First-principles data

[DFT-PBEsol] CaAgAuGeS4 [C2] (remark: doubtful: the cell and its end members may not have kept one structure): ΔH_mix relative to CaAg2GeS4 (I222) and CaAu2GeS4 (I222) = 5.217 meV atom⁻¹